Calculated properties

Ag3BiSe4 (C2/m) | LDA | near-Fermi-level density of states (DOS, window half-width ≈ 0.2 eV): 0.383 states/eV per atom
VNi (P4/mmm), +1% axial strain in the [001] direction | WC | near-Fermi-level density of states (DOS, window half-width ≈ 0.2 eV): 0.915 states/eV per atom | Fermi velocity averaged over the Fermi surface: 3.644 10⁵ m/s | strain energy E_s: 0.714 meV/atom | uniaxial stress σ (positive in tension): 2.663 GPa
LuWO4 (Cmmm) | PBEsol | near-Fermi-level density of states (DOS, window half-width ≈ 0.2 eV): 0.469 states/eV per atom | isotropic shear modulus μ (Hill approximation): 75.85 GPa | Hill-averaged Young's modulus: 202.2 GPa | polycrystalline Poisson's ratio ν (Hill average): 0.333 | longitudinal sound speed in the polycrystalline material: 5.668 km/s | polycrystalline shear wave velocity: 2.839 km/s
Sn2CdHgS4 (P2/m) | r2SCAN | near-Fermi-level density of states (DOS, window half-width ≈ 0.2 eV): 0.159 states/eV per atom
K2Ag2CuPdS4 (Cm), using the K2Na2CuPdS4 cell parameters | BEEF-vdW (remark: doubtful: a control may not isolate what it is meant to, or may not be quite as described) | near-Fermi-level density of states (DOS, window half-width ≈ 0.2 eV): 0.236 states/eV per atom
Sn2CrTe6 (C2/m) | rev-vdW-DF2 | near-Fermi-level density of states (DOS, window half-width ≈ 0.2 eV): 0.660 states/eV per atom | spin polarization P close to the Fermi level: -3.89 % | max. atomic spin moment m_s: 2.726 μB
TaRhCoPt (Pmmm), +1% uniaxial strain along [001], other dimensions held | r2SCAN | near-Fermi-level density of states (DOS, window half-width ≈ 0.2 eV): 0.304 states/eV per atom | Fermi velocity averaged over the Fermi surface: 3.719 10⁵ m/s | spin polarization P close to the Fermi level: -64.74 % | max. atomic spin moment m_s: 1.249 μB | strain energy E_s: 1.752 meV/atom | uniaxial stress σ (positive in tension): 3.987 GPa
Mn3Fe2Co2 (R3m) | PBEsol | near-Fermi-level density of states (DOS, window half-width ≈ 0.2 eV): 1.480 states/eV per atom
Ca3RuO6 (C2/m) | GAM | near-Fermi-level density of states (DOS, window half-width ≈ 0.2 eV): 0.406 states/eV per atom | spin polarization P close to the Fermi level: 99.97 % | max. atomic spin moment m_s: 1.439 μB
CrRu2Rh6 (C2/m), +2.4% (001) biaxial strain | PBEsol | near-Fermi-level density of states (DOS, window half-width ≈ 0.2 eV): 1.159 states/eV per atom | strain energy E_s: 26.86 meV/atom | average in-plane stress (σ_xx + σ_yy)/2 (tensile > 0): 12.66 GPa
Co3Pt2PdNi2 (Pmmm), uniaxial ε_[001] = +2.4%, ε_⊥ = 0 | PBEsol | near-Fermi-level density of states (DOS, window half-width ≈ 0.2 eV): 1.222 states/eV per atom | spin polarization P close to the Fermi level: -68.89 % | max. atomic spin moment m_s: 1.864 μB | strain energy E_s: 7.010 meV/atom | uniaxial stress σ (positive in tension): 7.556 GPa
Li8In (I4/mmm) | LDA (remark: doubtful: the k-mesh, or the interpolation on it, may be too coarse) | near-Fermi-level density of states (DOS, window half-width ≈ 0.2 eV): 0.409 states/eV per atom